Compound  Symmetry  Case  Theory  Remark  Calculated band-gap energy [eV]  experimental value
Rb2UBr6  Fm-3m  (001)-plane biaxial strain: +4.5%  HSE06  -  2.9  -
MoMnFeZn  F-43m  -  MS2  doubtful  0.0  -
Pd3In  Pm-3m  +1.6% uniaxial strain along [111], other dimensions held  HSE03  -  0.0  -
Ga3Al2As5  I-4m2  -  GW (G0W0 from PBE)  doubtful: the k-mesh, or the interpolation on it, may be too coarse  1.8  Al0.40Ga0.60As (alloy, F-43m): band gap = 1.92 eV (film, 296 K, band-edge photoluminescence peak energy, composition by AES)
Sc2Mn2Ga2C  C2/m  -  SOGGA  -  0.0  -
CrSn2  Fddd  -  LDA  -  0.0  -
Hf2TiSSe5  P3m1  (0001)-plane biaxial strain: +1%  vdW-DF3-opt1  doubtful: the gap is so narrow that the bands may be crossed or inverted  0.0  -
C10H6Se2  P-1  -  HSE06+D3  -  3.1  -
MoIrCo  P21/m  -  HSEsol  -  0.0  -
Pb6CdSTe6  R3m  -  TM  -  0.7  -
Sc5AlGaN7  R3m  (0001)-plane biaxial strain: -1.5%  HSE06  -  1.1  -
SrBaHfVO6  F-43m  -  LDA  -  0.0  -
Li8Ge  I4/mmm  -  PBEsol  -  0.0  -
Ca3PdGa3Ge2  P-62m  (0001)-plane biaxial strain: +3%  HSE06  -  0.0  -
ordered Ga0.5Al0.5Se  P-6m2  (0001) plane strained biaxially by -3%, remaining dimensions unchanged  rev-vdW-DF2  -  1.1  -
C18H10Cl2N2O4  P2_1/c  -  SCAN+rVV10  -  0.3  -